DFT results

the gas-phase reaction TaCl4(NiPr2) → TaHCl4 + iPrN=CMe2 | CCSD(T)//PBE0-D3(BJ) (remark: not checked against measurements; the saddle lies below the separated products) | Δ‡H at 298 K (one step): 186.4 kJ mol⁻¹
gas-phase reaction CH3OH → HCHO + H2 | rev-vdW-DF2//PBE0-D3(BJ) (remark: the same calculation in ωB97M-V missed its lab check on main-group barriers) | one-step enthalpy of activation, 298 K: 337.1 kJ mol⁻¹
the gas-phase reaction AlH2(NEt2) → AlH3 + EtN=CHMe | PBE0-D3(BJ) (remark: not checked against measurements; the saddle lies below the separated products) | Δ‡H at 298 K (one step): 129.1 kJ mol⁻¹ | entropy of activation at 298 K and 1 bar (one step): -4 J/(mol K)
gas-phase reaction Cd(OEt)2 → CdH(OEt) + MeCHO | ωB97M-V//PBE0-D3(BJ) (remark: not checked against measurements) | Δ‡H at 298 K (one step): 135.0 kJ mol⁻¹ | ΔG‡ (298 K, 1 bar), one step: 136 kJ mol⁻¹ | ΔG‡ (500 K, 1 bar), one step: 137 kJ mol⁻¹ | ΔG‡ (700 K, 1 bar), one step: 137 kJ mol⁻¹